Crystal; System; Method; Hole effective mass (harmonic mean over directions) [m₀]; Average in-plane normal stress (+ tensile, − compressive) [GPa]
tetragonal SrBi2Ta2O9; -3% biaxial strain in the (001) plane; PBEsol; 1.631; -11.30